crystal & case & method & remark & 0 K thermochemical threshold energy [eV] \\
\hline
gas-phase dissociative electron attachment e⁻ + GaMe2(dmae) → GaMe2 + dmae⁻ & dmae: 2-dimethylaminoethoxo & B2GP-PLYP-D3(BJ)//ωB97X-D3(BJ) & not checked against measurements & 3.10 \\
CrCl⁺ + O + 2e⁻ channel in electron ionization of gaseous CrOCl & - & PBE0-D3(BJ)//ωB97X-D3(BJ) & not checked against measurements & 12.95 \\
the gas-phase ion-pair formation e⁻ + ICl2 → ICl⁺ + Cl⁻ + e⁻ & - & CCSD(T)//ωB97X-D3(BJ) & not checked against measurements & 7.23 \\
gas-phase ion-pair formation e⁻ + TMDSO → (CH3)2SiHOSiH(CH2)CH3⁺ (rearranged) + H⁻ + e⁻ & parent molecule: 1,1,3,3-tetramethyldisiloxane & B2GP-PLYP-D3(BJ)//ωB97X-D3(BJ) & not checked against measurements & 9.21 \\
the gas-phase dissociative electron attachment e⁻ + SnF4(NMe3) → SnF4⁻ + NMe3 & - & r2SCAN-D4//ωB97X-D3(BJ) & not checked against measurements & -1.04 \\
the gas-phase ion-pair formation e⁻ + Sc(SiMe3)Cl2 → ScCl2⁻ + SiMe3⁺ + e⁻ & - & r2SCAN-D4//ωB97X-D3(BJ) & not checked against measurements & 7.03 \\
the gas-phase dissociative electron attachment e⁻ + SnH2(tBu) → SnH(tBu) + H⁻ & - & ωB97M-V//ωB97X-D3(BJ) & not checked against measurements & 1.30 \\
the gas-phase ion-pair formation e⁻ + Se(OMe) → Se⁻ + OCH3⁺ (rearranged) + e⁻ & - & CCSD(T)//ωB97X-D3(BJ) & not checked against measurements & 7.56 \\